Calculated properties

At the r2SCAN+rVV10 level, SrSnBr4 (space group P2/m, no. 10) shows a volume of 35.2 Å³/atom.
At the r2SCAN level, MgScIrSi (space group F-43m, no. 216) shows a volume of 15.4 Å³/atom.